HSE06 run on Al4PAsSb2 [I-42m] finished: computed band gap = 1.6 eV
PBEsol run on Y3MnAl3SiGe [P-6], AFM stacking of FM (10-11) layers finished: magnetic moment = 0.0 μB per atom